Al2 Au2 Sr1, film with its surfaces parallel to the (100) planes, slab thickness of about 9 Å, indexed in the ordered cell, Al atoms nearest the surface replaced with In
functional: DFT-PBEsol
density of states within about 0.2 eV of the Fermi level: 0.599 states/eV per atom

cubic Co1 Hf1 Ru1 Sc1 (space group F-43m, No. 216)
functional: r2SCAN+rVV10
energy of formation: -0.5 eV per atom

orthorhombic Ge6 Mo2 W1 (010) surface (space group Fmmm, No. 69), 8.2 Å thin film
functional: MACE-MPA-0 (machine-learned potential)
surface energy: 1.3 J/m²

orthorhombic S2 Ta1 (space group Cmcm, No. 63)
functional: rev-vdW-DF2
density of states within about 0.4 eV of the Fermi level: 0.641 states/eV per atom

Ag8 Au3, film with its surfaces parallel to the (100) planes, slab thickness ca. 9 Å, Miller indices {510} in the underlying cubic lattice, Zn substitution at the outermost Ag positions
functional: DFT-r2SCAN
density of states within about 0.2 eV of the Fermi level: 0.273 states/eV per atom

MgGeO3 ilmenite, substitutional Cu impurity at the Mg site (Cu_Mg), 1/8 substitution
functional: DFT-r2SCAN
net spin moment of the cell: 1 μB
largest spin moment on one atom: 0.683 μB

Al1 Sr1, film with its surfaces parallel to the (11-20) planes, thickness of about 9 Å, with substitution of the outermost Al by In
functional: DFT-HSE06
density of states within about 0.2 eV of the Fermi level: 0.813 states/eV per atom

orthorhombic Ga2 Ir1 Zr1 (space group Cmcm, No. 63), substitutional Mo impurity at the Zr site (Mo_Zr), 1/8 substitution
functional: DFT-PBEsol
density of states within about 0.4 eV of the Fermi level: 0.397 states/eV per atom

rhombohedral O12 Sc6 Te1 (10-11) surface (space group R-3, No. 148), 11.8 Å thin film
functional: r2SCAN+D3(BJ)-ATM
electron affinity: 2.9 eV

hexagonal Ir3 Zn1 (space group P-6m2, No. 187)
functional: DFT-PBEsol
volume: 14 Å³ per atom

chalcopyrite ZnSiAs2 (space group I-42d, No. 122)
functional: B1WC
computed widest gap near the Fermi level: 1.832 eV
computed gap between filled and empty levels: 1.832 eV
measured: band gap 1.7 eV (chalcopyrite, 300 K, direct)

Ga6 S1 Se5, neutral vacancy on the Se sublattice (V_Se) (site 4 of 5) in a sheet, simulation box of 36 atoms
functional: GAM
remark: doubtful
electron affinity: 4.4 eV

SrAsF (space group Cmcm)
functional: r2SCAN+D3(BJ)
volume: 20 Å³ per atom

monoclinic Al1 N1 Zr2 (space group C2/m, No. 12)
functional: PET-OMat-S (machine-learned potential)
volume: 17 Å³ per atom

AuCu3-type UIr3
functional: HSEsol
density of states within about 0.2 eV of the Fermi level: 0.693 states/eV per atom
mean Fermi velocity: 3.611 10⁵ m/s

rhombohedral P1 S3 Se4 Y8 (space group R-3m, No. 166), neutral C at an interstitial site (C_i), 32-site supercell, all Δμ = 0 relative to the elemental phases
functional: DFT-HSE06
remark: doubtful: it includes the strain energy of another functional's geometry
defect formation energy: 2.4 eV

K5PtAuO2 (space group P4/mmm), neutral H interstitial, 36-atom cell, from the pure elements
functional: DFT-r2SCAN
defect formation energy: -0.1 eV

orthorhombic B2 Ge1 Ta5 (space group Fmmm, No. 69), substitutional Zr impurity at the Ta site (Zr_Ta) (4-fold site), 1/20 substitution
functional: DFT-PBEsol
density of states within about 0.4 eV of the Fermi level: 0.389 states/eV per atom

monoclinic Cl4 Li1 Tl1 (space group C2/m, No. 12)
functional: optB86b-vdW
remark: doubtful
hole mass (harmonic mean over directions): 3.840 m_e

cubic Rh2 Sc1 Zr1 (space group Fm-3m, No. 225), substitutional Hf impurity at the Zr site (Hf_Zr), 1/8 substitution
functional: DFT-r2SCAN
lattice constant a: 6.494 Å
mean distance from the doped site to its 8 nearest neighbours: 2.795 Å
change in volume per atom: -0.184 %

rhombohedral Bi1 F6 Mo1 (10-10) surface (space group R-3, No. 148), 4.9 Å thin film
functional: PET-OMat-S (machine-learned potential)
surface energy: 0.3 J/m²

trigonal Ag1 Cl6 Cs1 Te1 (11-20) surface (space group P312, No. 149), 3.5 Å thin film
functional: DFT-HSE06
remark: doubtful: a missing or small moment may come from starting with too little spin, or none
electron affinity: 5.9 eV

triclinic Nb1 O5 Se1 (space group P1, No. 1), substitutional Sc impurity at the Nb site (Sc_Nb) (6-fold site), 1/4 substitution
functional: PET-OMAD-S (machine-learned potential)
substitution energy: 0.4 eV

BeZn3Se3S (space group R3m)
functional: PET-MAD-S 1.6 (machine-learned potential)
shear modulus (Hill average): 36.76 GPa
Young's modulus (Hill average): 93.32 GPa
highest zone-centre vibration of the computed cell: 484.2 cm⁻¹
energy of mixing from BeZn3Se4 and BeZn3S4 in the P-43m structure: 8.521 meV/atom
Poisson's ratio (Hill average): 0.269
longitudinal speed of sound in a polycrystal: 4.918 km/s